compound  symmetry  theory  V/N [A^3/atom]
Al1 Bi3 Ga3 P1  Pmm2  r2SCAN  28.6